Computed values

Q: What does rev-vdW-DF2 give for adsorbed SiH3 on tetragonal MoSi2(112) (Si termination, 16.9 F/nm² preadsorbed) (surface cell area 1.24 nm²) (remark: the surface itself rearranges; the layer rearranges into a higher form than its reference, and a lower one may exist; the layer has a lower arrangement that the search missed; may include a further rebuilding of the surface)?
A: The shortest bond from adsorbate Si to surface Si is 2.41 Å and the longest Si–H bond in the adsorbed species is 1.49 Å.

Task: estimate the rev-vdW-DF2 result for SiHCl2 adsorbed on Si-terminated TaSi2(10-12) precovered with 6.5 I per nm² (1.53 nm² cell) (remark: the surface itself rearranges; the layer rearranges into a higher form than its reference, and a lower one may exist; an adsorbed state may be short-lived; the search may have missed a lower arrangement of the layer).
Answer: shortest bond from adsorbate Si to surface Si 2.49 Å, longest Cl–Si bond in the adsorbed species 2.10 Å and Si–H bond length in the adsorbate 1.50 Å

Task: estimate the rev-vdW-DF2 result for SiH2Cl adsorbed on Ni/Si-terminated NiSi(111) precovered with 0.6 iPr-dad per nm² (1.54 nm² cell, iPr-dad: 1,4-diisopropyl-1,4-diazabutadiene).
Answer: shortest bond from adsorbate Si to surface Si 2.34 Å, Si–H bond length in the adsorbate 1.50 Å and Si–Cl bond length in the adsorbate 2.10 Å

Task: estimate the rev-vdW-DF2 result for SiH2CH3/NiSi2(111) (Si termination, CH3 precoverage 5.2 nm⁻²) (surface cell area 1.15 nm²).
Answer: shortest bond from adsorbate Si to surface Si 2.37 Å, C–H bond length in the adsorbate 1.10 Å, C–Si bond length in the adsorbate 1.88 Å and longest Si–H bond in the adsorbed species 1.50 Å